rev-vdW-DF2//r2SCAN+rVV10 predicts that the etch step (*N)2(*NH)Si(OCH3) + HF(g) + H2O(g) → (*N)2SiF(OCH3)···*NH2 + H2O(g) (HF adding across the Si-N back bond (to *NH), with H2O as the proton's relay) on β-Si3N4(0001) with 6.0 NH2 and 6.0 NH per nm² (1.50 nm² cell) (remark: r2SCAN+rVV10 missed its lab check on barriers) has a forward barrier from the adsorbed state of 1.09 eV, a barrier height relative to the separated reactants of -0.13 eV, a reverse activation barrier measured from an intermediate state of 0.37 eV and an overall energy barrier (largest increase from any state to a subsequent one, including desorption) of 1.48 eV.
rev-vdW-DF2//r2SCAN+rVV10 gives the reaction O-H* + SiMe3(NMe2) → O-SiMe3* + HNMe2 (first ligand exchange) on 4H-SiC(0001), with one OH on each top Si atom (0.98 nm² simulation cell) (remark: r2SCAN+rVV10 missed its lab check on barriers; on the hexagonally stacked one of this polytype's two terraces) an Ea (relative to the adsorbed state) of 1.72 eV, a transition state energy with respect to the isolated reactants of 1.18 eV, an Eb,rev referenced to the adsorbed products of 2.09 eV and an overall energy barrier including desorption (largest rise from any state to a later one) of 1.72 eV.
optB88-vdW//r2SCAN+rVV10 predicts that the reaction BCl3 → BCl2* + Cl* (with further changes of bonds, opening one of the surface's Si-Ge bonds) on Si0.5Ge0.5(100)-2×1 surface with one chlorine atom bonded to each end of every dimer (1.22 nm² periodic slab model) (remark: r2SCAN+rVV10 missed its lab check on barriers; one random arrangement of the alloy) has an activation energy Ea referenced to the adsorbed state of 1.68 eV and a TS energy relative to separated reactants of 1.33 eV.
optB88-vdW//r2SCAN+rVV10 gives the reaction Co(CO)3(NO) → Co(CO)2(NO)* + CO* on bare Cu(111) (0.88 nm² cell) (remark: r2SCAN+rVV10 missed its lab check on barriers) an activation energy Ea referenced to the adsorbed state of 0.09 eV and a TS energy relative to separated reactants of -0.43 eV.
HSE06-D3(BJ)//r2SCAN+rVV10 predicts that the reaction SiH2Cl2(g) → SiHCl2* + H* (dissociative adsorption) at two top atoms that surface each other across a trough (bare Si and bare Si) on Si(110) surface with all other surface sites capped by H (1.25 nm² simulation cell) (remark: r2SCAN+rVV10 missed its lab check on barriers; a barrierless path may exist) has an Ea (relative to the adsorbed state) of 0.04 eV, a transition state energy with respect to the isolated reactants of -0.41 eV, a barrier for the reverse reaction of 2.13 eV and an energetic span δE, max(Ej − Ei) with state j after state i of 0.04 eV.
ωB97M-V//r2SCAN+rVV10 with a CCSD(T) cluster correction predicts that the etch step (*O)SiF3 + HCl(g) → *OH + SiClF3(g) (HCl breaking the last Si-O back bond; once the site has reacted with 2 HF) on amorphous SiO2 with 4.1 OH per nm² (at a site where one Si atom starts bonded to F at 1.57, F at 1.57, F at 1.57, O at 1.59 Å, 1.45 nm² cell) (remark: r2SCAN+rVV10 missed its lab check on barriers; one patch of a glass that a learned potential made; one site of one small amorphous model; the surface is metastable, as it has a lower form) has an activation energy Ea, referenced to the adsorbed state of 1.62 eV, a TS energy relative to separated reactants of 1.13 eV and a reverse barrier height referenced to the adsorbed products of 0.72 eV.
optB88-vdW//r2SCAN+rVV10 predicts that the reaction Hf(NMe2)4 → C8H23HfN4* + H* (by C-H scission; Hf(NMe2)4 = tetrakis(dimethylamido)hafnium) at a full inhibitor layer of ethanol (bound by EtOH → C2H5O* + ½ H2; 6.7 per nm²), less one molecule per cell, on clean W(110) surface (1.48 nm² periodic slab model) (remark: not checked against measurements; its electronic state is in doubt; the reference layer relaxed to a lower form) has an activation energy Ea referenced to the adsorbed state of 1.44 eV.
RPBE//r2SCAN+rVV10 predicts that the reaction SiMe3(NMe2) → SiMe3* + NMe2* (SiMe3(NMe2) = (dimethylamino)trimethylsilane) on bare CoSi2(111), ending in a Si-Co-Si trilayer (1.10 nm² cell) (remark: r2SCAN+rVV10 missed its lab check on barriers) has an activation energy Ea referenced to the adsorbed state of 1.50 eV and a TS energy relative to separated reactants of 1.95 eV.